DFT (r2SCAN) run on Cu2Be2O5 (space group P1, No. 1) finished: density = 4.47 g/cm³, ΔE vs. competing phases = 57 meV atom⁻¹, atomisation energy per atom = 4.90 eV/atom